Calculated properties

Within PBE0-D3(BJ)/SMD//B3LYP-D4, the aqueous oxidation of the Si-Si bond of Si(OH)3-SiH3 (a cluster model of silicon) by H2O2 (6 further explicit waters, etchant at 1 mol/L, multistep oxidation) (remark: this method missed its lab check) is found to have an effective activation Gibbs energy at 25 °C (maximum rise above the lowest preceding minimum, reactants included) of 80.5 kJ mol⁻¹ and a log10 of the Eyring rate constant per bond (s⁻¹) at 25 °C and 1 M etchant of -1.3. Ge-H bond cleavage in GeH(SiH3)F-H (SiGe cluster model) by aqueous OH⁻ (3 extra explicit H2O, [etchant] = 1 M, associative pathway) was studied in DLPNO-CCSD(T)/CBS//B3LYP-D4 plus ωB97M-V/SMD solvation (remark: this method missed its lab check; ωB97M-V's barriers for Ge and SiGe are far above those from measured etch rates), where its effective activation Gibbs energy at 25 °C (maximum rise above the lowest preceding minimum, reactants included) equals 98.7 kJ mol⁻¹ and its log10 of the Eyring rate constant per bond (s⁻¹) at 25 °C and 1 M etchant equals -4.5. Within DLPNO-CCSD(T)/CBS//B3LYP-D4 plus ωB97M-V/SMD solvation, the aqueous oxidation of the Si-Si bond of SiHF2-SiH3 (a cluster model of silicon) by H2O2 (3 further explicit waters, etchant at 1 mol/L, multistep oxidation) (remark: this method missed its lab check) is found to have an effective activation Gibbs energy at 25 °C (maximum rise above the lowest preceding minimum, reactants included) of 64.9 kJ mol⁻¹ and a log10 of the Eyring rate constant per bond (s⁻¹) at 25 °C and 1 M etchant of 1.4. Within LC-ωPBE-D3(BJ)/SMD//B3LYP-D4, aqueous Sn-O scission with HF2⁻ as the etching species (Sn(OH)3-OSn(OH)3 cluster for SnO2) (1 further explicit water, etchant at 1 mol/L, a path on which the metal first binds the new group) (remark: this method missed its lab check; the metal has fewer neighbors than in many solids, so may react far more easily than its film; the metal may hold too few waters; with so few waters the separated reactants lie too high, so the etchant seems too reactive; ωB97M-V's barriers on metals are below measured ones; forms with a further bridge, which can be much lower, were left out) is found to have an effective activation Gibbs energy at 25 °C (maximum rise above the lowest preceding minimum, reactants included) of 45.3 kJ mol⁻¹ and a log10 of the Eyring rate constant per bond (s⁻¹) at 25 °C and 1 M etchant of 4.9. Within LC-ωPBE-D3(BJ)/SMD//B3LYP-D4, water-induced Ta–N bond breaking at an oxidized tantalum nitride surface under aqueous conditions (cluster model: TaO(OH)2-NHTaO(OH)2) (hydrolysis in pure H₂O, 3 explicit waters in addition to the reactants) (remark: this method missed its lab check; the metal has fewer neighbors than in many solids, so may react far more easily than its film; the metal may hold too few waters; ωB97M-V's barriers on metals are below measured ones; forms with a further bridge, which can be much lower, were left out) is found to have an effective activation Gibbs energy at 25 °C (maximum rise above the lowest preceding minimum, reactants included) of 47.1 kJ mol⁻¹ and a log10 of the per-bond transition state theory rate in s⁻¹ at 25 °C in pure H2O of 4.5. the cleavage of the Si–N bond of SiF2-NH in cyclic SiF2NH(SiH2NH)2, a cluster model for silicon nitride, by aqueous HF2⁻ (3 additional explicit water molecules, 1 M etchant, associative pathway, not the lowest path found) was studied in LC-ωPBE-D3(BJ)/SMD//B3LYP-D4 (remark: this method missed its lab check; ωB97M-V's Si-N barriers are far below those from measured etch rates), where its effective activation Gibbs energy at 25 °C (maximum rise above the lowest preceding minimum, reactants included) equals 65.7 kJ mol⁻¹. Within ωB97M-V/SMD//B3LYP-D4, aqueous Si–N bond cleavage by HF2⁻ at a Si(OH)-NH corner site of the Si4(NH)6 cage model of silicon nitride (other corners H-terminated) (3 additional explicit water molecules, 1 M etchant, direct pathway without adduct formation) (remark: this method missed its lab check; ωB97M-V's Si-N barriers are far below those from measured etch rates) is found to have an effective activation Gibbs energy at 25 °C (maximum rise above the lowest preceding minimum, reactants included) of 37.0 kJ mol⁻¹, a log10 of the Eyring rate constant per bond (s⁻¹) at 25 °C and 1 M etchant of 6.3 and an Eyring log(k_2/M⁻¹ s⁻¹) per bond at 25 °C and infinite dilution of 6.3. the aqueous cleavage of the Ge-O bond of Ge(OH)3-OSiH3 (a cluster model of SiGe's oxide) by two HF (3 further explicit waters, etchant at 1 mol/L, its parts already together, a second alternative to the lowest path found, associative path) was studied in r2SCAN-D4/SMD//B3LYP-D4 (remark: this method missed its lab check), where its effective activation Gibbs energy at 25 °C (maximum rise above the lowest preceding minimum, reactants included) equals 34.3 kJ mol⁻¹. Within r2SCAN-D4/SMD//B3LYP-D4, aqueous Si-O scission with OH⁻ as the etching species (SiF3-OSiF3 cluster for SiO2) (3 extra explicit H2O, [etchant] = 1 M, associative pathway) (remark: this method missed its lab check) is found to have an effective activation Gibbs energy at 25 °C (maximum rise above the lowest preceding minimum, reactants included) of 41.9 kJ mol⁻¹ and a log10 of the Eyring rate constant per bond (s⁻¹) at 25 °C and 1 M etchant of 5.5. Within PBE0-D3(BJ)/SMD//B3LYP-D4, aqueous Si-O scission with H2F3⁻ as the etching species (SiF3-OSi(OH)3 cluster for SiO2) (3 extra explicit H2O, [etchant] = 1 M, associative pathway) (remark: this method missed its lab check) is found to have an effective activation Gibbs energy at 25 °C (maximum rise above the lowest preceding minimum, reactants included) of 27.1 kJ mol⁻¹ and a log10 of the Eyring rate constant per bond (s⁻¹) at 25 °C and 1 M etchant of 8.0. aqueous Si-N bond scission in Si(NH2)F2-NH2 (a cluster representing silicon nitride) by HF in the presence of H3O⁺ (3 additional explicit water molecules, 1 M preassociated etchant, associative pathway) was studied in LC-ωPBE-D3(BJ)/SMD//B3LYP-D4 (remark: this method missed its lab check; ωB97M-V's Si-N barriers are far below those from measured etch rates), where its effective activation Gibbs energy at 25 °C (maximum rise above the lowest preceding minimum, reactants included) equals 81.3 kJ mol⁻¹ and its log10 of the Eyring rate constant per bond (s⁻¹) at 25 °C and 1 M preassociated etchant equals -1.5. acid hydrolysis of the Si–O bond in the SiO2 cluster model Si(OSiH3)2(OCH3)-OSiH3 by aqueous H3O⁺ (3 additional explicit water molecules, 1 M etchant, associative pathway, not the lowest path found) was studied in ωB97M-V/SMD//B3LYP-D4 (remark: this method missed its lab check; probably too high, as the hydronium must stay beside the bond), where its effective activation Gibbs energy at 25 °C (maximum rise above the lowest preceding minimum, reactants included) equals 95.2 kJ mol⁻¹. aqueous Si-N bond rupture in the Si(OSiH3)3-NHSiH3 cluster model of Si oxynitride with H3PO4 as the etching species (3 extra explicit H2O, [etchant] = 1 M, associative pathway) was studied in ωB97M-V/SMD//B3LYP-D4 (remark: this method missed its lab check; ωB97M-V's Si-N barriers are far below those from measured etch rates), where its effective activation Gibbs energy at 25 °C (maximum rise above the lowest preceding minimum, reactants included) equals 56.5 kJ mol⁻¹, its log10 of the Eyring rate constant per bond (s⁻¹) at 25 °C and 1 M etchant equals 2.9 and its Eyring log(k_2/M⁻¹ s⁻¹) per bond at 25 °C and infinite dilution equals 2.9. Si–O bond cleavage in Si(OSiH3)F2-OSiH3 (a cluster model of SiO2) by HF in aqueous solution (6 additional explicit water molecules, 1 M etchant, associative pathway, not the lowest path found) was studied in ωB97M-V/C-PCM//B3LYP-D4 (remark: this method missed its lab check), where its effective activation Gibbs energy at 25 °C (maximum rise above the lowest preceding minimum, reactants included) equals 52.3 kJ mol⁻¹. Within ωB97M-V/C-PCM//B3LYP-D4, Si-O hydrolysis by H2O (aqueous, HSQ cluster model SiH2(OH)-OSiH3) (neat H₂O, 3 added explicit H₂O, associative route other than the lowest-lying one located) (remark: this method missed its lab check; the vibrations don't confirm a saddle) is found to have an effective activation Gibbs energy at 25 °C (maximum rise above the lowest preceding minimum, reactants included) of 91.3 kJ mol⁻¹. the aqueous oxidation of the Si-Si bond of SiH2(OH)-Si(GeH3)3 (a cluster model of SiGe) by HO2⁻ (3 additional explicit water molecules, 1 M etchant, stepwise oxidation) was studied in ωB97M-V/SMD//B3LYP-D4 (remark: this method missed its lab check), where its effective activation Gibbs energy at 25 °C (maximum rise above the lowest preceding minimum, reactants included) equals 28.4 kJ mol⁻¹, its log10 of the Eyring rate constant per bond (s⁻¹) at 25 °C and 1 M etchant equals 7.8 and its Eyring log(k_2/M⁻¹ s⁻¹) per bond at 25 °C and infinite dilution equals 9.6.